First-principles data

clean (111) facet of Cu, reaction EtSH → SEt* + H* (by S-H scission; EtSH = ethanethiol), supercell area of 0.88 nm² by rev-vdW-DF2//r2SCAN+rVV10 (remark: not checked against measurements) -> reaction energy from the separated reactants to the adsorbed products, with the surface annealed -1.29 eV
a-HfO2 with a surface OH coverage of 6.7 per nm², reaction [CH3O3S]* + Hf(NMe2)4 → NMe2* + [CH3O3S]Hf(NMe2)3* (Hf(NMe2)4 = tetrakis(dimethylamido)hafnium) at a full inhibitor layer of methanesulfonic acid (bound by MeSO3H + OH* → CH3SO3* + H2O; 4.2 per nm²), supercell area of 1.19 nm² by rev-vdW-DF2//r2SCAN+rVV10 (remark: not checked against measurements; in the adsorbed product the ligand only bridges to the surface; one patch of a glass that a learned potential made) -> energy change of reaction from isolated reactants to adsorbed products 0.99 eV
the reaction CH3O* → HCHO* + H* on Co/Si-terminated CoSi2(110) by RPBE//rev-vdW-DF2 (remark: not checked against measurements) -> reaction energy for separately adsorbed reactants and products 0.33 eV
clean (110) facet of Mo, reaction MoO2Br2 → MoO2Br* + Br* at a full inhibitor layer of (dimethylamino)trimethylsilane (bound by SiMe3(NMe2) → SiC5H14N* + ½ H2; 2.0 per nm²), less one molecule per cell,, supercell area of 1.54 nm² by rev-vdW-DF2//r2SCAN+rVV10 (remark: not checked against measurements; other bonds change too) -> energy change of reaction from isolated reactants to adsorbed products -5.35 eV
amorphous phase of AlN, reaction Al-N + HBr → Al-Br + H-N of one molecule with one Al-N bond, search over bonds of this kind, lowest result by PBE0-D3(BJ) on r2SCAN+rVV10 geometries (remark: the same calculation in r2SCAN+rVV10 missed its lab check on reaction energies; a learned potential made the glass; the search is unsure in glasses with a metal; the attacked bond doesn't fully break) -> ΔE_rxn (vs. free molecule + empty glass, negative = favourable) -1.39 eV
N-transfer step from adsorbed NH2N to the Ru(0001) surface, NH2N* → NH2* + N* by rev-vdW-DF2 (remark: not checked against measurements) -> reaction energy for separately adsorbed reactants and products -1.59 eV
the reaction WBr* → W* + Br* on Si-terminated tetragonal WSi2(112) by rev-vdW-DF2 (remark: this method puts whole depositions too far uphill) -> reaction energy for separately adsorbed reactants and products 0.99 eV
CH3CHCH2* → CH3CHCH* + H* on the Si-terminated C54-TiSi2(111) surface by r2SCAN+rVV10//rev-vdW-DF2 (remark: not checked against measurements) -> reaction energy for separately adsorbed reactants and products -0.01 eV
amorphous TiO2 with 4.1 OH per nm², reaction Ru(tmm)(CO)3 → Ru(tmm)(CO)2* + CO (Ru(tmm)(CO)3 = tricarbonyl(trimethylenemethane)ruthenium) at a full inhibitor layer of aniline (bound by aniline + OH* → C6H6N* + H2O; 2.7 per nm²), 1.46 nm² cell by r2SCAN+rVV10 (remark: not checked against measurements; one patch of a glass that a learned potential made) -> energy change of reaction from isolated reactants to adsorbed products 0.53 eV, ΔE, separated reactants → separated products 0.58 eV
Si36N22C28H54 model of a-SiCN:H at 39 at% H, reaction Si-C + HCl → Si-Cl + H-C of one molecule with one Si-C bond, search over bonds of this kind, lowest result by PBE0-D3(BJ) on r2SCAN+rVV10 geometries (remark: the same calculation in r2SCAN+rVV10 missed its lab check on reaction energies; the glass is a bond-switching model) -> ΔE_rxn (vs. free molecule + empty glass, negative = favourable) -2.12 eV
clean (110) facet of W, reaction Ta(NMe2)5 → Ta(NMe2)4* + NMe2* (Ta(NMe2)5 = pentakis(dimethylamido)tantalum) at a full inhibitor layer of (dimethylamino)trimethylsilane (bound by SiMe3(NMe2) → SiC5H14N* + ½ H2; 2.0 per nm²), less one molecule per cell,, supercell area of 1.48 nm² by r2SCAN+rVV10 (remark: not checked against measurements; a product has no bond to the surface, and might desorb) -> energy change of reaction from isolated reactants to adsorbed products -1.06 eV
bond-breaking step that turns adsorbed CoH(PF3) into adsorbed Co(PF3) plus hydrogen adatom on Co/Si-terminated CoSi(100) by r2SCAN+rVV10//rev-vdW-DF2 (remark: this method puts whole depositions too far uphill; the energy of spin polarization is rev-vdW-DF2's; the slab's lower magnetic state isn't used) -> reaction energy for separately adsorbed reactants and products 0.43 eV
RhF6* + AlH3* → RhF5* + AlH3F* on RhAl(110) (Al/Rh termination) by rev-vdW-DF2 (remark: this method puts whole depositions too far uphill) -> reaction energy for separately adsorbed reactants and products -4.31 eV
Si(110) with a single hydrogen atom chemisorbed on each first-layer silicon atom, etch step (*Si)(*SiH)SiCl2 → the surface without it + SiCl2(g) (SiCl2 leaving; once the site has reacted with 1 HCl), in-plane cell area of 1.25 nm² by r2SCAN+rVV10 (remark: not checked against measurements) -> reaction energy (to the adsorbed products, before desorption) 1.02 eV
the reaction CH2CHNH2* → CHCHNH2* + H* on Si-terminated NiSi2(111) by r2SCAN+rVV10//rev-vdW-DF2 (remark: not checked against measurements) -> reaction energy for separately adsorbed reactants and products 0.02 eV
reaction MoCp2(NH)* → MoCp(NH)* + (Cp)* on Mo/N-terminated β-Mo2N(001) by r2SCAN+rVV10//rev-vdW-DF2 (remark: this method puts whole depositions too far uphill; the program warned about an electronic state) -> reaction energy for separately adsorbed reactants and products -0.97 eV
the reaction SiF2I2* → SiFI2* + F* on Si-terminated hexagonal MoSi2(10-11) by RPBE//rev-vdW-DF2 (remark: not checked against measurements; an adsorbate has partly split) -> reaction energy for separately adsorbed reactants and products -0.27 eV
the reaction Al(CH3CH(CH2)CH3)2I* → Al(CH3CH(CH2)CH3)I* + CH3CH(CH2)CH3* on Al-terminated γ-TiAl(110) by r2SCAN+rVV10//rev-vdW-DF2 (remark: this method puts whole depositions too far uphill; the slab's lower magnetic state isn't used) -> reaction energy for separately adsorbed reactants and products -0.10 eV
splitting of chemisorbed PH3 into adsorbed PH2 and a hydrogen adatom on Al-terminated RuAl(100) by r2SCAN+rVV10//rev-vdW-DF2 (remark: not checked against measurements) -> reaction energy for separately adsorbed reactants and products -0.29 eV
amorphous silicon oxycarbide with 9% C and no H (modelled as Si42C10O64), reaction Si-O + H2 → Si-H + H-O of one molecule with one Si-O bond, mean over 3 typical bonds by PBE0-D3(BJ) on r2SCAN+rVV10 geometries (remark: the same calculation in r2SCAN+rVV10 missed its lab check on reaction energies; the glass is a bond-switching model; at some sites the attacked bond doesn't fully break) -> ΔE_rxn (vs. free molecule + empty glass, negative = favourable) 1.46 eV
bond-breaking step that turns adsorbed AlClI3 into adsorbed AlClI2 plus iodine adatom on Al/Ni-terminated NiAl(110) by optB88-vdW//rev-vdW-DF2 (remark: this method puts whole depositions too far uphill; an adsorbate has partly split; a pose with a barely broken bond is lower) -> reaction energy for separately adsorbed reactants and products -0.13 eV
splitting of SiI3CH2CHCH2* into CH2CHCH2* + SiI3* on the mixed nickel/silicon-terminated NiSi(111) surface by optB88-vdW//rev-vdW-DF2 (remark: not checked against measurements) -> reaction energy for separately adsorbed reactants and products -1.34 eV
amorphous Si3N4 film surface with NH2 and NH site densities of 4.3 and 4.3 nm⁻², respectively, reaction [C2F3O2]* + Hf(NMe2)4 → NMe2* + [C2F3O2]Hf(NMe2)3 (Hf(NMe2)4 = tetrakis(dimethylamido)hafnium) at a full inhibitor layer of CF3COOH (bound by CF3COOH + NH2* → C2O2F3* + NH3; 3.4 per nm²), supercell area of 1.16 nm² by HSE06-D3(BJ)//r2SCAN+rVV10 (remark: not checked against measurements; its edge-sharing tetrahedra may be unusually reactive; one patch of a glass that a learned potential made; the slab has a lower form) -> energy change of reaction from isolated reactants to adsorbed products -1.42 eV, ΔE, separated reactants → separated products -0.95 eV
the reaction ZnCl* → Zn* + Cl* on Rh(111) by optB88-vdW//rev-vdW-DF2 (remark: this method puts whole depositions too far uphill) -> reaction energy for separately adsorbed reactants and products -0.17 eV